Computed values

Within hybrid DFT (HSE06), AuBiAs2 [C2/m] is found to have a theoretical energy gap including spin-orbit interaction of 0.00 eV.
Within DFT (r2SCAN), ScMoMn4 [F-43m, No. 216] is found to have an average Bader volume of Sc of 10.7 Å³, an average Bader volume of Mo of 20.8 Å³ and an average Bader volume of Mn of 14.7 Å³.
Within DFT (r2SCAN), Mg2Ru5SiP2 [P4/mbm, No. 127] is found to have an unscreened plasma energy of the conduction electrons of 3.54 eV, a lowest of the three principal unscreened plasma energies of 2.83 eV, a lowest plasmon energy of 22.20 eV, a solar-weighted absorptance of an optically thick sample of 51 %, a T_vis of a 10 nm film of 30 % and a hyperbolic bandwidth of 0.00 eV.
Within DFT (r2SCAN), ordered Na1.5Li0.5CeS3 [C2/m, No. 12] is found to have a principal component of the electric field gradient at the lithium site of 0.026 ×10²¹ V/m², a Li-site field-gradient asymmetry parameter of 0.01, a magnitude of the Li quadrupole coupling constant of 0.025 MHz, a max. NQR freq. (Li) of 0.012 MHz, a principal component of the electric field gradient at the cerium site of 5.21 ×10²¹ V/m² and a Ce-site field-gradient asymmetry parameter of 0.10.
Fe2Ga3 [P-3m1, No. 164] was studied in DFT (r2SCAN), where its 3d-projected electron count per Fe site in the occupied bands equals 6.8, its barycentre of the filled part of the Fe 3d band referenced to the Fermi energy equals -2.71 eV, its 4s-projected electron count per Ga site in the occupied bands equals 1.1, its barycentre of the filled part of the Ga 4s band referenced to the Fermi energy equals -6.97 eV, its 4p-projected electron count per Ga site in the occupied bands equals 2.3 and its barycentre of the filled part of the Ga 4p band referenced to the Fermi energy equals -3.82 eV.
Within DFT (r2SCAN), NiRhSn2 [Pnnm, No. 58] is found to have a DOS at the Fermi level (SOC included) of 0.44 per eV per atom.
Within r2SCAN+rVV10, Rb3MgCl5 [I4/mcm, No. 140] is found to have an electron effective mass of 0.42 mₑ.
LiPd6Bi [P4/mmm, No. 123] was studied in DFT (r2SCAN), where its interband contribution to ε_2 at 3 eV equals 13 and its interband contribution to ε_2 at 5 eV equals 5.3.